Computed values

| compound | system | method | remark | result |
|---|---|---|---|---|
| structural model 3 of the Si(001)/SiO2 interface | Si dangling bond (backed by three Si, a centre of the Pb family) near the interface, 0.9 Å into the Si from interface 1, total charge 0, reaction: Si-F → bare Si + F in a nearby bond | RPBE | one path at one site in one model; more than one step, with one saddle converged; a lower spin state wasn't relaxed; not checked against measurements | forward reaction barrier 3.01 eV; reverse reaction barrier 1.16 eV |
| oxygen vacancy (V_O) close to the interface between amorphous La2O3 and amorphous SiO2 | 0.8 Å into the amorphous La2O3 from interface 2, total charge +1, reaction: H in the O vacancy → the vacancy + H on a nearby anion | HSE06 hybrid DFT | one path at one site in one model; not checked against measurements | forward reaction barrier 1.47 eV; reverse reaction barrier 0.53 eV; energy of reaction (final minus initial state) 0.94 eV |
| an N vacancy near the interface of pseudomorphic Al0.25Ga0.75N on GaN(0001) | 6.2 Å into the GaN from interface 2, the N face, (000-1), of GaN against Al0.25Ga0.75N, total charge +2, reaction: H in the N vacancy → the vacancy + H on a nearby anion | r2SCAN meta-GGA | one path at one site in one model; not checked against measurements | forward reaction barrier 2.30 eV |
| oxygen vacancy (V_O) close to the interface between amorphous Al2O3 and amorphous SiO2 | 0.9 Å into the amorphous SiO2 from interface 1, total charge 0, reaction: Si-Si + a free H atom → Si• + H-Si, or a bridge of H | HSE06 hybrid DFT | one path at one site in one model; the reactants have a lower arrangement; not checked against measurements | forward reaction barrier 0.10 eV; energy of reaction (final minus initial state) -0.26 eV |
| a Ga dangling bond (backed by two As and one O) near the interface of Al2O3 on cation-terminated In0.5Ga0.5As(001) | 0.5 Å into the In0.5Ga0.5As from interface 1, the upper cation-terminated (001) face of In0.5Ga0.5As against Al2O3, total charge 0, reaction: among the atoms of Ga-H + HCl, a step that breaks Cl-H and forms In-Cl, Al-O and H-H | HSE06 hybrid DFT | one path at one site in one model; a more direct path may be much lower; the H2 is bound to the site; an end point may not be fully relaxed; not checked against measurements | forward reaction barrier 0.05 eV |
| unbroken Si-O bond near the interface of monoclinic HfO2(001) on top of amorphous SiO2 | 0.6 Å into the amorphous SiO2 from interface 1, total charge 0, reaction: Si-O + HCl → Si-Cl + H-O | HSE06 hybrid DFT | one path at one site in one model; the bonds that change differ from those named; an end point may not be fully relaxed; not checked against measurements | forward reaction barrier 2.18 eV; reverse reaction barrier 0.82 eV; energy of reaction (final minus initial state) 1.36 eV |
| near-interface N vacancy in Al2SiO5/GaN(0001) | 0.8 Å into the GaN from interface 2, the N face, (000-1), of GaN against Al2SiO5, total charge +2, reaction: H in the N vacancy → the vacancy + H on a nearby anion | HSE06 hybrid DFT | one path at one site in one model; may include a change elsewhere in the stack; not checked against measurements | forward reaction barrier 2.12 eV; reverse reaction barrier 0.48 eV; energy of reaction (final minus initial state) 1.64 eV |